DFT results

Calculations on an O atom (neighbours In at 2.10 Å (which has 5 O), In at 2.13 Å (5 O), In at 2.18 Å (6 O); 2.51 Å from the defect) at interstitial H (charge -1; as H on metal; nearest metals Zn at 1.7 Å, Zn at 1.7 Å, Ga at 2.2 Å, In at 2.8 Å and In at 3.0 Å) in amorphous InGaZnO4 with r²SCAN (remark: such values missed their lab check; a learned potential made the glass; usually not the lowest form at this charge; the sign means little, as η is near 1) yield a ¹⁷O quadrupolar coupling constant C_Q of -5.60 MHz and an electric-field-gradient (EFG) asymmetry η of 0.96.